First-principles data

1. Sc4HfN5 (Immm), (010) surface, thickness t = 6.7 Å: hybrid DFT (HSE06) (remark: doubtful) vacuum work function 1.95 eV
2. NbCrNi14 (P4/mmm), neutral antisite niobium on the nickel sublattice (site 5 of 5), pure-element reservoirs, 32-atom supercell: BEEF-vdW (remark: doubtful: it includes the strain energy of another functional's geometry) ΔE_f 0.31 eV
3. β-KSiH3, gallium-on-silicon substitution, substituted fraction x = 1/8: hybrid DFT (HSE06) substitution energy E_sub 0.78 eV
4. SrMg2AuGa (I4mm), (100) surface, thickness t = 8.9 Å: DFT (r2SCAN) DOS near E_F (about ±0.2 eV) 0.671 states/eV per atom
5. V7Rh (Im-3m): r2SCAN+rVV10+SOC DOS near E_F (about ±0.4 eV) 1.187 states/eV per atom
6. CoPt4Cu5 (P-1), (001) surface, thickness t = 11.3 Å: DFT (r2SCAN) net magnetic moment μ 0.29 μ_B/atom
7. ordered ScSe0.25S0.75 (Cmmm): SOGGA DOS near E_F (about ±0.4 eV) 0.495 states/eV per atom
8. TaCr2 (Fd-3m), bismuth-on-chromium substitution, substituted fraction x = 1/16: hybrid DFT (HSE06) DOS near E_F (about ±0.4 eV) 0.560 states/eV per atom
9. Mg2CoZn3 (R-3m), neutral magnesium-site vacancy, 24-atom supercell: PBEsol+SOC DOS near E_F (about ±0.4 eV) 0.496 states/eV per atom
10. Sc4GaC2Bi (P-6m2), (11-20) surface, thickness t = 8.4 Å: hybrid DFT (HSE06) DOS near E_F (about ±0.2 eV) 0.208 states/eV per atom
11. ε-Ti2N (P42/mnm), cerium-on-titanium substitution, Ce doping level: 12.5%: DFT (PBEsol) DOS near E_F (about ±0.4 eV) 0.862 states/eV per atom
12. CsAgBr2, slab model of the (100) surface, roughly 10 Å in thickness, outermost Ag sites occupied by Cu: DFT (r2SCAN) electron affinity χ 2.49 eV
13. CoGa2Al6 (Immm), (001) surface, thickness t = 18.7 Å: hybrid DFT (HSE06) DOS near E_F (about ±0.2 eV) 0.288 states/eV per atom
14. 15R-ZnS (R3m), Br substituting for S (site 1 of 5), 1 in 15: DFT (r2SCAN) substitution energy E_sub 2.51 eV
15. Sc3MnAl3Si2 (P31m), neutral scandium-site vacancy, 27-atom supercell: DFT-LDA (remark: not the ground state) DOS near E_F (about ±0.4 eV) 0.572 states/eV per atom, DOS spin polarization near E_F -43.31 %, maximum local spin moment 2.407 μB
16. Ta5VNi2 (P-4m2): PET-OMat-S (machine-learned potential) G_Hill 85.68 GPa, Hill-averaged Young's modulus 223.7 GPa, Γ-point frequency of the computational cell's topmost phonon branch 299.6 1/cm, alloy formation enthalpy from the Pm-3n parent compounds Ta3Ni and V3Ni 18.72 meV per atom, ν_H 0.305, polycrystalline longitudinal sound velocity 4.665 km s⁻¹
17. gamma-MnO2 (C2/m), (001) surface, thickness t = 10.5 Å: hybrid DFT (HSE06) (remark: not the ground state) mean nearest-neighbour (NN) spacing 1.845 Å, height difference between the highest and lowest nuclei in the film 10.56 Å, min. internuclear distance 1.801 Å
18. Hf2VS2Se4 (Cm): vdW-DF2 calculated energy gap 0.00 eV
19. La3Rh2In3 (P-62m): HSEsol atomic volume 24.8 Å^3/atom
20. In3GaTeSe3 (Pm): rev-vdW-DF2 (remark: doubtful: the gap is so narrow that the bands may be inverted) CBM effective mass 0.05 m_e
21. Ti2In (Cmcm): DFT (PBEsol) (remark: without LO-TO splitting) top zone-centre optical mode 268 1/cm
22. WCrB (Immm), neutral tungsten-site vacancy, pure-element reservoirs, 30-atom supercell: DFT (PBEsol) ΔE_f 4.30 eV
23. Sr2Ti2Bi2OF2 (I4/mmm), (100) surface, 4.1 Å film: r2SCAN+SOC electron affinity χ 3.21 eV
24. Ta2W3Mo2 (C2/m), neutral antisite molybdenum on the tungsten sublattice (8-fold site), 28-atom supercell: AM05 DOS near E_F (about ±0.4 eV) 0.546 states/eV per atom